Simulation summary

hybrid DFT (HSE06) gives a substitutional Mn impurity at the Si site in 4H-carborundum (4H polytype, charge +1, spin 1, on the hexagonal site of Si, about C3v symmetry, nucleus: C with 4 Si at 1.88 to 1.89 Å, 3.62 Å from the atom with the most spin, mean of 3 alike) (remark: may be spin-contaminated) a ¹³C Fermi contact term a of 0.51 MHz, an anisotropic ¹³C HFC A_aniso (A∥ = A_iso + 2A_aniso) of 0.60 MHz, a spin-up minus spin-down electron count in the atom's Voronoi cell of -0.001 electrons and a spin-up minus spin-down p occupation in the atom's PAW sphere of -0.001 electrons.

r2SCAN on HSE06 geometries gives a C vacancy in cubic diamond (carbon) (charge +1, spin 1/2, about C2v symmetry, nucleus: C with 4 C at 1.48 to 1.55 Å, 1.48 Å from the atom with the most spin, mean of 2 alike) (remark: in a test radical the isotropic part was over 25% off the all-electron value) a ¹³C Fermi contact term a of -12.7 MHz and an anisotropic ¹³C HFC A_aniso (A∥ = A_iso + 2A_aniso) of 2.16 MHz.